Simulation summary

## U3Os3Pt2Si (R3m)
DFT-r2SCAN results
remark: the magnetic order is undecided
net moment: 0.00 μB per atom

## YbCdGe (P6̄2m, #189)
DFT-r2SCAN results
density: 8.91 g/cm³
energy above competing phases: -44 meV/atom
cohesive energy: 2.93 eV/atom
states at Fermi level: 0.15 per eV per atom